perovskite PrRuO3 was studied in HSE06 (remark: without spin-orbit coupling), where its hole Fermi surface complexity factor (HSE06) equals 4.2, its minimum effective mass of holes over all directions at the HSE06 level equals 2.49 m_e, its maximum effective mass of holes over all directions with the HSE06 hybrid functional equals 10.84 m_e, its smallest HSE06 direct gap between the top two valence bands near the band edge equals 0.01 eV, its assured HSE06 complexity factor for holes equals 3.6 and its assured m*_DOS,h (HSE06) equals 7.03 m_e. Within r2SCAN, TiWB in Cmcm, No. 63 is found to have a G-modulus of 142 GPa and an elastic modulus of 358 GPa. Within r2SCAN, the (001) surface of NaAg2In5 in Immm is found to have an electron work function of 3.73 eV. Within HSE06, CaY2Te4 in C2/m is found to have a calculated minimum vertical gap between the valence and conduction bands of 1.94 eV, a bandgap calculated with spin–orbit coupling (SOC) of 1.32 eV, a crystallographic density D_x of 4.91 g/cm3 and an E_hull (compound itself excluded from the hull) of -2 meV per atom. Sr3Ir4Ga4 in I-43m was studied in Eliashberg theory (on r2SCAN's linear response, with PBEsol's spin-orbit correction), where its linear specific heat coefficient γ_el (r2SCAN, incl. any SOC correction) equals 19.28 mJ/(mol K²), its EPC constant λ (r2SCAN, SOC-corrected where applicable) equals 0.42, its r2SCAN London penetration depth λ_L in the clean limit, including any SOC correction equals 114 nm, its twice the first moment of the Eliashberg function α²F(ω) equals 88 meV² and its logarithmic average phonon frequency ω_log in r2SCAN, including any spin-orbit correction equals 12.0 meV. Within HSE06, GdAuTe2 in C2/m, No. 12 is found to have a calculated bandgap of 0.70 eV. In5As3S3 in Cm, No. 8 was studied in r2SCAN, where its mean atomic volume equals 28.4 Å3/atom. Within r2SCAN+rVV10, the (0 2 1) face of ScGeTe4 in Cmc21, No. 36 is found to have a surface energy of 0.24 J/m^2. Within r2SCAN, the (0 1 2) face of Cu2CdSnTe2Se2 in Fmm2, No. 42 is found to have a surface energy of 0.37 J/m^2. Within r2SCAN, with independent particles, YIr3B2 in P6/mmm, No. 191 (gap: HSE06) is found to have a thickness for OD 3 at 193 nm of 63 nm, a real part of the film's complex refractive index at 193 nm of 2.11 and a thin-film extinction coefficient (k) at λ = 193 nm of 1.66. TiAl3C3 in P63/mmc, No. 194 was studied in r2SCAN, where its enthalpy of formation equals -0.37 eV per atom. TbPd2Cu3 in P6/mmm, No. 191 was studied in r2SCAN with the coupling to phonons, where its linear specific heat coefficient γ_el (r2SCAN, incl. any SOC correction) equals 5.20 mJ/(mol K²). Within r2SCAN+U, LaMnInO5 in Pbam, No. 55 (remark: the magnetic order is undecided) is found to have a magnetization M of 0.38 Bohr magnetons per atom. Y3Te4 in Cmmm, No. 65 was studied in r2SCAN, where its magnetization M equals 0.00 Bohr magnetons per atom. Within r2SCAN+rVV10, BaSbF5 in Pbcm is found to have an enthalpy of formation of -3.31 eV per atom. In2O(PO4) in P-1, No. 2 (temperature: 300, mass of: In, mass: 40.0) was studied in Boltzmann equation in r2SCAN, with In's mass set to 40, where its directionally averaged κ_L at 300 K from the r2SCAN phonon BTE with one element's mass altered equals 5.39 W m⁻¹ K⁻¹, its maximum directional κ_L at 300 K from the r2SCAN phonon Boltzmann transport equation with one element's mass modified equals 7.17 W m⁻¹ K⁻¹, its r2SCAN BTE phonon thermal conductivity κ_ph in the direction of poorest heat conduction at 300 K, with one element assigned a different mass equals 4.14 W m⁻¹ K⁻¹, its κ_L,max/κ_L,min at 300 K (r²SCAN, BTE, mass of one element modified) equals 1.73, its isotopically pure average lattice thermal conductivity at 300 K (r2SCAN, BTE, one element's mass changed) equals 5.39 W m⁻¹ K⁻¹ and its mean fractional linewidth ⟨Γ/ω⟩ at T = 300 K from the phonon BTE (r2SCAN, one element assigned a different mass) equals 1.92 %.